First-principles data

| formula | space group | theory | density of states effective mass for electrons [m_0] | NC (300 K) [cm^-3] | spacing of the two lowest CBs [eV] | hole effective mass mh* [m_0] | effective hole mass for density of states calculations [m_0] | effective density of states in the valence band at 300 K [cm^-3] |
|---|---|---|---|---|---|---|---|---|
| Ce1 F7 Tl3 | Cm, No. 8 | r²SCAN | 42 | 6.8e+21 | 0.10 | 3.6 | 6.9 | 4.5e+20 |